First-principles data

At the DFT (r2SCAN) level, IrPdGeSi in Pmn21 shows a length of lattice vector a of 3.560 angstrom, a unit-cell edge length b of 5.538 angstrom, a c-axis length of 6.135 angstrom, a crystallographic density Dx of 10.96 g/cm3 and a mean nearest-neighbour (NN) spacing of 2.421 angstrom.
At the DFT (r2SCAN) level, ZrAl3-type Pd₃In (+2% uniaxial strain along [001]) shows a theoretical VBM–CBM gap of 0.0 eV.
According to DFT (r2SCAN), YScCu₂O₂S₂ in P4mm (remark: without LO-TO splitting) has a highest phonon wavenumber at q = 0 (without LO–TO splitting) of 565 cm-1.
According to DFT-PBEsol, Ba2MgS2Br2 in I4/mmm (-1% biaxial strain in the (100) plane) has an ε(0) of 14.